{"formula": "Cl3 Cr1 Rb1", "sg": "#15", "case": "substitutional Fe on the Cr site (site 2 of 2), site fraction 1/8", "xc": "MACE-MPA-0 (machine-learned potential)", "remark": "not the ground state", "substitutional energy [eV]": 0.67}
{"formula": "YIr2O6", "sg": "P-31m", "case": "(11-20) surface, 10.4 Å film", "xc": "DFT (LDA)", "remark": "not the ground state; doubtful: the cells may differ in a second way, such as a distortion that only some of them made, so their differences needn't come from the stated change", "net magnetic moment μ [μB per atom]": 0.00}
{"formula": "Re1 S4 W1", "case": "sheet", "xc": "DFT-r2SCAN", "work function Φ [eV]": 4.18}
{"formula": "InSbS3", "sg": "C2/m", "case": "sheet, 2 layers", "xc": "r²SCAN+D3(BJ)-ATM", "electron band mass [mₑ]": 0.47}